{"compound": "ZnGeSiO5", "space_group": "C2/c", "method": "HSE", "formation energy from the elements [eV atom⁻¹]": -2.09}
{"compound": "Co2AlGe2", "space_group": "P-3m1", "method": "r²SCAN", "net magnetic moment μ [μB/atom]": 0.00}
{"compound": "CaSnSe2", "space_group": "R-3m", "method": "r2SCAN+rVV10", "formation energy from the elements [eV atom⁻¹]": -1.33}
{"compound": "half-Heusler ZrIrSb", "method": "r2SCAN, Reuss's bound at 300 K", "r2SCAN Reuss-averaged bulk modulus at 300 K [GPa]": 158}
{"compound": "CdGe5Te6", "space_group": "P3m1", "method": "r2SCAN+rVV10", "computed minimum direct energy gap [eV]": 0.91}
{"compound": "Ra2MgCl6", "space_group": "Fm-3m", "system": "gap: HSE06, wavelength: 589, thickness: 500", "method": "an independent-particle absorption spectrum (r2SCAN+rVV10, shifted to HSE06's gap)", "νd": 48.2}
{"compound": "NbO2F", "space_group": "P-6m2", "method": "PBEsol, of the electrons alone", "index of refraction": 2.058, "optical birefringence": 0.508}
{"compound": "La6CdIn", "space_group": "R32", "method": "r²SCAN", "density [g/cm3]": 6.76, "energy relative to competing phases [meV/atom]": 16, "cohesive energy (E_coh) [eV atom⁻¹]": 3.66, "total density of states (TDOS) at EF [per eV per atom]": 1.14}
{"compound": "PaRh2P2", "space_group": "P-3m1", "method": "r²SCAN", "density [g/cm3]": 9.67, "energy relative to competing phases [meV/atom]": 1, "cohesive energy (E_coh) [eV atom⁻¹]": 5.89, "total density of states (TDOS) at EF [per eV per atom]": 0.55}
{"compound": "Tl2Sb2TeSe3", "space_group": "R3m", "method": "HSE", "computed VBM–CBM gap [eV]": 0.44}
{"compound": "elpasolite Cs2AgBiCl6", "method": "r2SCAN, averaged at 300 K", "average hole effective mass [m_0]": 0.49}
{"compound": "Pt4Se2SCl2", "space_group": "I-4m2", "method": "r2SCAN with spin-orbit coupling", "r2SCAN spin splitting at the conduction band minimum [meV]": 10, "r²SCAN spin-splitting energy ΔE at the VBM [meV]": 13, "linear spin-splitting coefficient at the valence band maximum (r2SCAN) [eV Å]": 0.36, "valley splitting at the valence band maximum (r2SCAN) [meV]": 0.000}
{"compound": "La3BS6", "space_group": "Cmc21", "method": "r²SCAN", "remark": "without LO-TO splitting", "ω_max(Γ) [1/cm]": 586}
{"compound": "HfNb2BiH", "space_group": "Ama2", "method": "r²SCAN", "computed VBM–CBM gap [eV]": 0.00}
{"compound": "Li3LaBi2", "space_group": "P-3m1", "system": "share: 50", "method": "HSE06 with 50% exact exchange", "energy gap Eg from HSE06 with a mixing parameter of 50% [eV]": 0.71}
{"compound": "NbO2Br", "space_group": "P4/nmm", "method": "r2SCAN+rVV10", "formation energy from the elements [eV atom⁻¹]": -2.21}
{"compound": "RhTe3", "space_group": "C2/m", "method": "r2SCAN+D4", "highest ρλ among the transport axes [10⁻¹⁶ Ω m²]": 297.4, "plasma frequency anisotropy ωp,max/ωp,mid": 3.5}
{"compound": "Rb2BiH", "space_group": "Cmcm", "method": "G0W0 with spin-orbit coupling", "computed VBM–CBM gap [eV]": 1.69}
{"compound": "Tl3InCl4", "space_group": "Pmm2", "method": "r2SCAN+rVV10", "average volume per atom [Å3/atom]": 29.2}
{"compound": "AgScSe2", "space_group": "P-421m", "method": "r²SCAN", "largest principal effective mass of holes [m_0]": 0.61, "splitting between the top two valence bands at the VBM [eV]": 0.63, "smallest splitting between the lowest and next conduction bands near the conduction band minimum [eV]": 0.00, "closest approach in energy of the top valence band to the next lower band around the VBM [eV]": 0.54}
{"compound": "KLiTe", "space_group": "P-6m2", "method": "r2SCAN+rVV10", "formation energy from the elements [eV atom⁻¹]": -1.19}
{"compound": "LiNbO3-type ZnSnO3", "space_group": "R3c", "method": "r²SCAN", "bulk modulus B [GPa]": 195}
{"compound": "As2S3", "space_group": "Cmc21", "method": "r2SCAN+rVV10", "formation energy from the elements [eV atom⁻¹]": -0.16, "lab value": "As2S3 (amorphous): formation enthalpy -66.9 kJ/mol (298.15 K)"}
{"compound": "Y6PtI10", "space_group": "P-1", "method": "r2SCAN+rVV10", "formation energy from the elements [eV atom⁻¹]": -1.52}